DFT results

Crystal, System, Functional, Remark, Result
"hydroxylated α-Al2O3(0001), with 15.3 bridging OH per nm²", "Al atom (bonded to O and 2 C, and to O of the surface) of intact adsorbed AlMe2(OiPr), coverage 0.73 per nm²", r2SCAN on r2SCAN+rVV10 geometries, -, "atoms-in-molecules (AIM) charge on Al in the ground state 2.37 e; final-state partial charge on Al from Bader analysis, including the charge of the core hole 2.59 e; gain in QTAIM electron population of the adsorbate due to the core hole (exaggerates the charge transfer) 0.16"
AlN (aluminium nitride), "Se atom occupying a N lattice site, charge +1, atom: Al with 3 N at 1.86 Å and 1 Se at 2.34 Å, 2.3 Å from the defect", r²SCAN, -, QTAIM atomic charge of Al in the ground state 2.38 e; Δq_Bader(Al) relative to the pristine bulk -0.02 e
"bare, unpassivated (110) RuAl", "surface Al atom (bonded to 6 Ru and 3 Al, and to 2 C of the adsorbate; 0.3 Å below the adsorbate-free surface's top heavy atom) beside intact adsorbed NiCp2, coverage 1.00 per nm²", r2SCAN on r2SCAN+rVV10 geometries, "partly dissociated, with a bond stretched by over 18%", "atoms-in-molecules (AIM) charge on Al in the ground state 2.12 e; final-state partial charge on Al from Bader analysis, including the charge of the core hole 1.00 e"